Calculations on a surface Si atom (bonded to H and 2 Si, and to C of the adsorbate; 0.1 Å above the adsorbate-free surface's top heavy atom) beside reacted ZnMe2 (split into CH3Zn (on Si) and CH3 (on Si)) on Si(100)-(2×1) with two H atoms per dimer, one at each end (coverage = 0.85/nm2) with PBEsol ΔSCF on r2SCAN+rVV10 geometries (remark: its lab check passed, but had no case like this; other products may be lower) yield a binding energy Eb of the silicon 2p3/2 level with respect to the vacuum level of the surface without adsorbates (calibrated to one measured line) of 104.40 eV and a silicon 2p3/2 core-electron binding energy shift (ΔCEBE) from the same level in the substrate of 0.41 eV.

With r2SCAN ΔSCF on r2SCAN+rVV10 geometries, we obtain for a Si atom (bonded to 2 C and 2 Cl) of intact adsorbed SiMe2Cl2 on Ru(0001)-(2×2) with 0.25 ML of O in hcp sites (coverage = 0.99/nm2) (remark: its lab check passed, but had no case like this; at best metastable, as a reacted form is lower) a Si 2p3/2 BE (vs. EF, one-point calibration to experiment) of 101.98 eV.

With PBEsol ΔSCF on r2SCAN+rVV10 geometries, we obtain for a Si atom (in H9NSi3; bonded to 4 H and N, and to N of the surface) of reacted trisilylamine (rearranged) on bare TiN(100) surface (coverage = 0.86/nm2) (remark: its lab check passed, but had no case like this; other products may be lower) a Si 2p3/2 BE (vs. EF, one-point calibration to experiment) of 101.30 eV.

With PBEsol ΔSCF on r2SCAN+rVV10 geometries, we obtain for a Si atom (bonded to 2 Cl, and to N of the surface) of intact adsorbed SiCl2 on β-Si3N4(0001) surface with 6.0 NH2 and 6.0 NH groups per nm² (coverage = 0.67/nm2) (remark: its lab check passed, but had no case like this; at best metastable, as a reacted form is lower) a binding energy Eb of the silicon 2p3/2 level with respect to the vacuum level of the surface without adsorbates (calibrated to one measured line) of 105.24 eV and a silicon 2p3/2 core-electron binding energy shift (ΔCEBE) from the same level in the substrate of 0.69 eV.